First-principles data

amorphous Si3N4 with surface densities of 4.3 NH2 and 4.3 NH per nm², RuO4 adsorbed on a full inhibitor layer of HCOOH (bound by HCOOH + NH2* → CHO2* + NH3; 4.3 per nm²), 1.16 nm² periodic slab model by rev-vdW-DF2//r2SCAN+rVV10 (remark: not checked against measurements; one patch of a glass that a learned potential made; the slab has a lower form) → E_ads of the molecule (negative = bound) -0.44 eV
clean (0001) facet of Ru, bis(cyclopentadienyl)ruthenium adsorbed on a full inhibitor layer of butanal (bound by butanal → C4H7O* + ½ H2; 3.8 per nm²), less one molecule per cell,, 1.57 nm² periodic slab model by rev-vdW-DF2//r2SCAN+rVV10 (remark: not checked against measurements) → E_ads of the molecule (negative = bound) -0.78 eV
amorphous SiO2 surface with an OH density of 4.1 nm⁻², methanethiol adsorbed, 1.45 nm² periodic slab model by optB88-vdW//r2SCAN+rVV10 (remark: not checked against measurements; one patch of a glass that a learned potential made; the slab has a lower form) → E_ads of the molecule (negative = bound) -0.79 eV
clean (110) facet of W, MoCl5 adsorbed on a full inhibitor layer of thiophene (bound by thiophene → C4H4S*; 2.7 per nm²), less one molecule per cell,, 1.48 nm² periodic slab model by rev-vdW-DF2//r2SCAN+rVV10 (remark: not checked against measurements) → E_ads of the molecule (negative = bound) -4.03 eV
clean (111) facet of Cu, tricarbonyl(1,3-cyclohexadiene)ruthenium adsorbed, 0.88 nm² periodic slab model by optB88-vdW//r2SCAN+rVV10 (remark: not checked against measurements; a lower, reacted state exists) → E_ads of the molecule (negative = bound) -0.68 eV
TiN(111) surface with a full O monolayer at bulk-continuation N sites, one in three O present as O-H, aniline adsorbed, 0.93 nm² periodic slab model by r2SCAN+rVV10 (remark: not checked against measurements) → E_ads of the molecule (negative = bound) -0.91 eV
amorphous Al2O3 surface with an OH density of 7.2 nm⁻², Mo(CO)6 adsorbed on a full inhibitor layer of aniline (bound by aniline + OH* → C6H6N* + H2O; 4.5 per nm²), 1.11 nm² periodic slab model by rev-vdW-DF2//r2SCAN+rVV10 (remark: not checked against measurements; one patch of a glass that a learned potential made; the slab has a lower form) → E_ads of the molecule (negative = bound) -0.28 eV
amorphous HfO2 surface with an OH density of 6.7 nm⁻², MoO2Cl2 adsorbed on a full inhibitor layer of trimethoxy(propyl)silane (bound by Si(nPr)(OMe)3 + H* → SiC5H13O2* + CH4O; 2.5 per nm²), 1.19 nm² periodic slab model by r2SCAN+rVV10 (remark: not checked against measurements; one patch of a glass that a learned potential made) → E_ads of the molecule (negative = bound) -0.39 eV